Crystal  Space group  System  Functional  Remark  Static dielectric constant  experiment
β-aluminium titanate  Cmcm, No. 63  under uniaxial strain of +2.4% in the [010] direction  DFT-PBEsol  -  15.4  -
Zn4S2SeTe  Cm, No. 8  -  DFT (r2SCAN)  -  9.5  -
Cu2ZnICl3  Cm, No. 8  -  DFT-PBEsol  -  6.7  -
Cd2SeTe  P-4m2, No. 115  -  r²SCAN+D3(BJ)-ATM  doubtful  10.4  -
Ba2InO3Cl  P4/nmm, No. 129  -  DFT-PBEsol  -  25.3  -
NaLuAs2O7  C2, No. 5  lattice fixed to that of NaScAs2O7  DFT-PBEsol  -  10.9  -
Ac2SeSCl2  P-4m2  -  DFT-PBEsol  -  12.6  -
alpha-PbO2-type germania  -  +1.5% (001) biaxial strain, out-of-plane dimension fixed  DFT-PBEsol  -  15.6  unstrained GeO2 (phase not stated): static permittivity 7.44 (in the basal plane, 298 K, infrared)
MgGa2SiN4  I-42m, No. 121  pressure: 6 GPa  r²SCAN+D3(BJ)  -  8.6  -
Mg2PbSnS4  P2/m, No. 10  -  DFT-PBEsol  doubtful  49.9  -
CaWO4 (calcium tungsten oxide)  P2/c, No. 13  -  DFT (r2SCAN)  -  13.7  CaWO4 (I41/a): static permittivity 10 (ceramic, microwave frequency)
RbH (rubidium hydride)  P6_3/mmc, No. 194  -  r²SCAN+D4  -  6.7  -
Cd2SnSe4  I-42m, No. 121  -  DFT-PBEsol  doubtful  11.0  -
Ge2Al3GaO8  P1  -  DFT (r2SCAN)  -  7.8  -
Mg3HgS4  P-43m, No. 215  -  DFT-PBEsol  -  8.8  -
BaSrAl2Ga2O8  P-3, No. 147  -  DFT (r2SCAN)  -  13.7  -
Cs2NbOCl5  I4mm, No. 107  -  r²SCAN+D3(BJ)  -  7.4  -
CsIF2  P6_3/mmc, No. 194  -  DFT-PBEsol  -  5.8  -
gamma-Si3N4  Fd-3m  -  DFT-PBEsol  -  12.6  Si3N4 (amorphous): static permittivity 7.5 (298 K)
CdB2GeO6  R-3, No. 148  -  DFT (r2SCAN)  -  9.2  -
Li2MgCl4  Cmmm, No. 65  -  DFT-PBEsol  -  8.7  -
Ba2Sc2O5  C2/m  on the lattice of Ba2In2O5  DFT-PBEsol  -  19.7  -
Ra2ZrSnO6  Fm-3m, No. 225  -  DFT (r2SCAN)  -  22.0  -
KLaS2 (potassium lanthanum sulfide)  R-3m, No. 166  [1-100] axis strained by +3%, remaining dimensions unchanged  DFT-PBEsol  -  13.4  -